Q: What does optB88-vdW//rev-vdW-DF2 give for H abstraction from CH₃OH* to give CH₃O* and H* on Ru(0001) bearing 1.3 PhEt per nm² (1.59 nm² cell, PhEt: ethylbenzene) (remark: the same calculation in rev-vdW-DF2 missed its lab check on clean surfaces' barriers; the clean surface's cell may differ in width)?
A: The ΔΔE_TS (covered − clean, each vs. gas phase) is -0.08 eV.

Q: What does r²SCAN+rVV10//rev-vdW-DF2 give for the reaction H2* → 2 H* on Rh(111) precovered with 1.3 acac per nm² (1.57 nm² cell, acac: acetylacetonate) (remark: the same calculation in rev-vdW-DF2 missed its lab check on clean surfaces' barriers; the slab's lower magnetic state isn't used; the clean surface's cell may differ in width)?
A: The ΔΔE_TS (covered − clean, each vs. gas phase) is 0.02 eV.

Task: estimate the optB88-vdW//rev-vdW-DF2 result for the reaction H2* → 2 H* on Ir(111) precovered with 2.5 (MeCp) per nm² (1.61 nm² cell) (remark: the same calculation in rev-vdW-DF2 missed its lab check on clean surfaces' barriers; the saddle is mainly another motion than the bond's breaking; the clean surface's cell may differ in width; the clean surface's value is doubtful).
Answer: ΔΔE_TS (covered − clean, each vs. gas phase) 0.31 eV

Task: estimate the rev-vdW-DF2 result for NH₃* → NH₂* + H* on Mo(110) precovered with 4.5 N(CH₃)₂/nm² (1.12 nm² cell) (remark: this method missed its lab check on clean surfaces' barriers; the barrier may be too high, as the path starts above the reactants' lowest state; the layer rearranges into a higher form than its reference, and a lower one may exist).
Answer: ΔΔE_TS (covered − clean, each vs. gas phase) 0.54 eV